Computed values

Task: estimate the r²SCAN result for Ag$_{2}$MgLa$_{8}$ (space group C2/m, monoclinic).
Answer: stiffness matrix element C$_{11}$ 57.9 GPa, stiffness matrix element C$_{12}$ 21.9 GPa, stiffness matrix element C$_{13}$ 16.8 GPa, stiffness matrix element C$_{22}$ 63.3 GPa, stiffness matrix element C$_{23}$ 24.8 GPa and stiffness matrix element C$_{33}$ 62.7 GPa

Q: What does r²SCAN give for Ru$_{9}$WV$_{2}$ (space group R3m, rhombohedral)?
A: The ε$_{2}$ at 0.5 eV excluding the intraband (Drude) term is 167, the ε$_{2}$ at 0.75 eV excluding the intraband (Drude) term is 102, the ε$_{2}$ at 1 eV excluding the intraband (Drude) term is 77, the ε$_{2}$ at 1.25 eV excluding the intraband (Drude) term is 59, the ε$_{2}$ at 1.5 eV excluding the intraband (Drude) term is 51 and the ε$_{2}$ at 2 eV excluding the intraband (Drude) term is 46.

Q: What does r²SCAN give for Au$_{2}$CaSb (space group Pmmm, orthorhombic)?
A: The ε$_{2}$ at 3 eV excluding the intraband (Drude) term is 13 and the ε$_{2}$ at 5 eV excluding the intraband (Drude) term is 5.7.

Task: estimate the r²SCAN result for Ni$_{8}$Co$_{2}$Mn (space group C2/m, monoclinic).
Answer: d$_{NN}$(Ni–Ni) 2.44 Å, shortest Co–Ni distance 2.45 Å and shortest Mn–Ni distance 2.49 Å